Calculated properties

With DFT (PBEsol), we obtain for B8P5Sb3 (Pm, monoclinic) a Debye temperature from elastic constants of 709.5 K.
With optB88-vdW, we obtain for Sn6SiC (P3m1) a Debye temperature from elastic constants of 221.2 K.
Calculations on BaPdHgIn (R3m, rhombohedral) with HSEsol yield a Debye temperature from elastic constants of 143.2 K.
Calculations on WV2Ru5 (Fmm2, orthorhombic) with DFT (PBEsol) yield a Debye temperature from elastic constants of 412.4 K.
With DFT (PBEsol), we obtain for Pb3S2Se (C2/c, monoclinic) a Debye temperature from elastic constants of 221.1 K.
With DFT (PBEsol), we obtain for Ba3SiSe5 (I4/mcm, tetragonal) a Debye temperature from elastic constants of 219.9 K.
Calculations on WNbAs2P2 (Cm, monoclinic) with DFT (PBEsol) yield a Debye temperature from elastic constants of 458.4 K.
Calculations on ordered Mg0.375Hg0.125Zn0.5Se (P3m1, trigonal) with DFT (PBEsol) yield a Debye temperature from elastic constants of 225.4 K.
Calculations on Ra2YSbO6 (Fm-3m, cubic) with DFT (PBEsol) yield a Debye temperature from elastic constants of 421.7 K.
Calculations on RbK2OCl (P4/mbm, tetragonal) with DFT (PBEsol) yield a Debye temperature from elastic constants of 233.7 K.
Calculations on BaMg3Te4 (P63/mmc, hexagonal) with DFT (PBEsol) yield a Debye temperature from elastic constants of 236.4 K.
Calculations on Sc2SSe2 (Immm, orthorhombic) with DFT (PBEsol) yield a Debye temperature from elastic constants of 344.6 K.